DFT results

With r²SCAN, we obtain for tetragonal Ru₄RhAl₅ in P4/mmm a V/N of 13 A^3/atom. With r²SCAN, we obtain for orthorhombic Ca₂AcCuS₄ in Cmcm a NN Cu–S separation of 2.33 Å, a NN Ca–S separation of 2.76 Å and a NN Ac–S separation of 3.01 Å. With r²SCAN, we obtain for hexagonal Y₃IrGa₃Si₂ in P6̄2m an imaginary part of the dielectric constant due to interband transitions at 0.5 eV of 26, an imaginary part of the dielectric constant due to interband transitions at 0.75 eV of 8.6, an imaginary part of the dielectric constant due to interband transitions at 1 eV of 7.8, an imaginary part of the dielectric constant due to interband transitions at 1.25 eV of 14, an imaginary part of the dielectric constant due to interband transitions at 1.5 eV of 17 and an imaginary part of the dielectric constant due to interband transitions at 2 eV of 23. With r²SCAN, we obtain for cubic Fe₇Al₄Ge₆ in Im3̄m an imaginary part of the dielectric constant due to interband transitions at 0.5 eV of 43, an imaginary part of the dielectric constant due to interband transitions at 0.75 eV of 25, an imaginary part of the dielectric constant due to interband transitions at 1 eV of 31, an imaginary part of the dielectric constant due to interband transitions at 1.25 eV of 28, an imaginary part of the dielectric constant due to interband transitions at 1.5 eV of 26 and an imaginary part of the dielectric constant due to interband transitions at 2 eV of 26.